Simulation summary

- bare Rh(111), Cl atom (bonded to 3 Rh of the surface; one of 2 alike) of the adsorbed product of the step TiCl3* → TiCl2* + Cl* (earlier: TiCl4 dissociates at its bond to Cl), coverage 1.01 per nm²: r²SCAN+rVV10 (remark: the product may have lower forms) shortest Cl(adsorbate)–Rh(surface) bond length 2.42 angstrom, largest Cl(adsorbate)–Rh(surface) bond distance 2.45 angstrom, vertical position with respect to the top non-H surface atom prior to adsorption 1.9 angstrom